Simulation summary

formula & case & theory & remark & size of the quadrupole coupling C_Q of ⁷¹Ga (mean over 19 sites where that is Ga) [MHz] & size of the quadrupole coupling C_Q of ⁷¹Ga (lowest of 19 sites where that is Ga) [MHz] & size of the quadrupole coupling C_Q of ⁷¹Ga (highest of 19 sites where that is Ga) [MHz] & scatter (1σ) of the size of the quadrupole coupling C_Q of ⁷¹Ga (over 19 sites where that is Ga) [MHz] \\
\hline
amorphous multicomponent oxide with In, Ga and Zn cations in a mole ratio of 3:2:1 & metal with a share of the trapped electrons at an O vacancy (charge 0) & r²SCAN & such values missed their lab check; a learned potential made the glass; some sites aren't minima in HSE06; some sites include a lasting rearrangement of the glass & 18.2 & 12.5 & 30.1 & 4.4 \\